Computed values

Formula & Space group & Functional & Result \\
\hline
Ta3Co2Si & Fd-3m & r²SCAN & largest atomic moment 1.07 μB; magnetisation 0.28 T; size of the spin polarisation at Fermi level 8 %; lead of parallel spins over the best other order 6 meV per magnetic atom \\
Hf2N2Te & P42/mmc, No. 131 & the study of doping limits (r2SCAN, against HSE06's band edges) & p-type doping limit above the valence-band top -0.59 eV; n-type doping limit below the conduction-band bottom 0.01 eV \\
La3Y2Al3O12 & Ia-3d, No. 230 & HSE & net moment 0.0 μB per atom \\
Ca2GeO4(011) slab & Pnma, No. 62 & r²SCAN & surface energy 1.2 J/m² \\